First-principles data

Formula, System, Theory, Remark, Orders of magnitude by which uptake on Cu(111) is faster than on ZrO2 at 150 °C, Orders of magnitude by which uptake on Cu(111) is faster than on ZrO2 at 250 °C, Orders of magnitude by which uptake on Cu(111) is faster than on ZrO2 at 350 °C
"bare Cu(111) versus hydroxylated monoclinic ZrO2(-111), with 4.5 bridging OH per nm²", "initial uptake of tetrakis(ethylmethylamido)hafnium with no inhibitor, at 10 Pa precursor", transition-state theory on rev-vdW-DF2//r2SCAN+rVV10 (no better than guessing on published processes), "this method missed its lab check on sticking probabilities; first steps on ideal surfaces, not a film's selectivity; this approach missed its lab check on selectivity; uptake on Cu(111) may be too high; uptake on ZrO2 may be too high", 0.0, -0.4, -1.5